GGA-PBEsol run on Ru2CuAl (space group Pmmm) finished: theoretical band gap = 0.0 eV
HSE06 run on Al2In4As3Sb3 (space group P3m1) finished: theoretical band gap = 0.0 eV
HSE06 run on Ca2Pb3O8 (space group C2/m), at 15 GPa finished: theoretical band gap = 2.9 eV
r2SCAN+D3(BJ) run on K2PBr5 (space group I4mm) finished: theoretical band gap = 2.5 eV